{"formula": "ZrHf2S", "sg": "No. 63", "xc": "r2SCAN meta-GGA", "elastic Debye temperature [K]": 305.6}
{"formula": "Pd12CuSn3", "sg": "No. 123", "case": "neutral palladium vacancy (VPd) (site 3 of 5), 32-atom cell", "xc": "r2SCAN meta-GGA", "density of states within about 0.4 eV of the Fermi level [states/eV per atom]": 0.633}
{"formula": "Zr5Te6", "sg": "No. 164", "case": "hafnium-for-zirconium substitution (HfZr) (site 4 of 4), 1 in 15", "xc": "r²SCAN+D3(BJ)-ATM", "density of states within about 0.4 eV of the Fermi level [states/eV per atom]": 0.543}
{"formula": "PbBiO2F", "sg": "No. 11", "xc": "MS-B86bl", "remark": "doubtful", "hole mass (harmonic mean over directions) [m_e]": 1.965}
{"formula": "ordered GaSe0.75S0.25", "sg": "No. 12", "case": "two-dimensional (2D) nanosheet, 2 layers", "xc": "r²SCAN+D3(BJ)", "electron effective mass [electron masses]": 0.26}
{"formula": "Y3Sc2InN6", "sg": "No. 164", "case": "neutral scandium antisite on the yttrium site (ScY) (site 1 of 2), 36-atom cell, from the pure elements", "xc": "r2SCAN meta-GGA", "formation energy [eV]": -0.3}
{"formula": "Ag3AuSe2", "sg": "R32", "case": "(10-10) surface, 6.3 Å film", "xc": "MS-B86bl", "remark": "doubtful: it includes the strain energy of another functional's geometry", "surface energy [J/m²]": 0.1}
{"formula": "wolframite-type GaTaO4", "sg": "P2/c", "case": "(001) surface, 12.4 Å film", "xc": "r2SCAN meta-GGA", "ionization energy [eV]": 7.2}
{"formula": "MgAc2O4(100) surface", "sg": "No. 139", "case": "7.9 Å film", "xc": "r2SCAN meta-GGA", "surface energy [J/m²]": 1.1}
{"formula": "ScZnGaO4", "sg": "No. 74", "case": "cadmium-for-gallium substitution (CdGa), 1 in 4", "xc": "r²SCAN+rVV10", "substitution energy [eV]": 4.0}
{"formula": "Zr3NbC4", "sg": "No. 65", "case": "manganese-for-zirconium substitution (MnZr) (site 1 of 2), 1 in 12", "xc": "DFT (PBEsol)", "density of states within about 0.4 eV of the Fermi level [states/eV per atom]": 0.286, "spin polarisation near the Fermi level [%]": -0.02, "net spin moment of the cell [μB]": 2.509, "largest spin moment on one atom [μB]": 2.498}
{"formula": "Ni3CuAl2", "sg": "No. 123", "case": "neutral nickel vacancy (VNi) (next to 4 Al, 4 Cu and 6 Ni), 24-atom cell", "xc": "SCAN+rVV10", "remark": "doubtful: the cell isn't fully relaxed", "density of states within about 0.4 eV of the Fermi level [states/eV per atom]": 0.426}
{"formula": "Pb2Cd2SnSe5", "sg": "R-3m", "xc": "LAK", "hole mass (harmonic mean over directions) [m_e]": 0.568}
{"formula": "InGaZnO4 (IGZO)", "sg": "No. 160", "case": "germanium-for-zinc substitution (GeZn), 1 in 4", "xc": "M06-SX", "calculated widest gap near the Fermi level [eV]": 1.901, "calculated gap between filled and empty levels [eV]": 1.484, "expt.": "undoped InGaZnO4 (R-3m): band gap = 3.5 eV (single crystal)"}
{"formula": "Pd8Te7Cl", "sg": "No. 25", "case": "middle pair", "xc": "r2SCAN meta-GGA", "remark": "doubtful: the cell's symmetry or starting geometry may have kept it from a lower structure", "interaction energy of the pair (negative for attraction) [eV]": 0.231}
{"formula": "LaNiIn(10-10) surface", "sg": "No. 189", "case": "6.4 Å film", "xc": "HSE06 hybrid DFT", "calculated band gap [eV]": 0.0}
{"formula": "La2Zn2CdGa2", "sg": "No. 12", "xc": "SevenNet-0 (machine-learned potential)", "bulk modulus [GPa]": 58}
{"formula": "ScBi2SbTe6", "sg": "No. 6", "case": "two-dimensional (2D) nanosheet, 2 layers", "xc": "DFT-LDA", "remark": "doubtful", "electron effective mass [electron masses]": 0.18}
{"formula": "β-lead dioxide", "sg": "No. 136", "case": "rhenium-for-lead substitution (RePb), 1 in 8", "xc": "MS0", "remark": "doubtful: it includes the strain energy of another functional's geometry", "substitution energy [eV]": -3.0}
{"formula": "Cu2GeSSe2(100) surface", "sg": "No. 44", "case": "11.7 Å film", "xc": "DFT (PBEsol)", "surface energy [J/m²]": 0.4}
{"formula": "ordered In0.5Ga0.5Se0.5Te0.5", "sg": "No. 156", "case": "neutral gallium antisite on the indium site (GaIn) (site 3 of 3), 36-atom cell, from the pure elements", "xc": "r²SCAN+D3(BJ)", "formation energy [eV]": 0.0}
{"formula": "YSc4", "sg": "I4/mmm", "case": "(110) surface, 4.7 Å film", "xc": "r²SCAN+SOC", "calculated band gap [eV]": 0.0}
{"formula": "BaGa2Si2(100) surface", "sg": "No. 63", "case": "8.5 Å film", "xc": "DFT (PBEsol)", "surface energy [J/m²]": 0.8}
{"formula": "Th3N4 (thorium(IV) nitride)", "sg": "No. 166", "case": "neutral thorium vacancy (VTh) (6-fold site), 28-atom cell", "xc": "SOGGA", "remark": "doubtful", "net spin moment of the cell [μB]": 0.219, "largest spin moment on one atom [μB]": 0.017}